First-principles data

Q: What does DFT (r2SCAN) give for MgRb<sub>2</sub>Cl<sub>4</sub> (#139)?
A: The energy of formation is -2.2 eV per atom.

Task: estimate the hybrid DFT (HSE06) result for cadmium diarsenide (CdAs<sub>2</sub>) (#92).
Answer: energy of formation -0.1 eV per atom
When CdAs2 (I4122) is measured, the formation enthalpy is -17.6 kJ/mol (298.15 K).

Q: What does hybrid DFT (HSE06) give for Al<sub>11</sub>Sc<sub>12</sub>SbN<sub>24</sub> (#6)?
A: The energy of formation is -1.5 eV per atom.

Task: estimate the hybrid DFT (HSE06) result for wurtzite indium phosphide (#186).
Answer: energy of formation -0.3 eV per atom
When InP (F-43m) is measured, the formation enthalpy is -88.7 kJ/mol (298 K).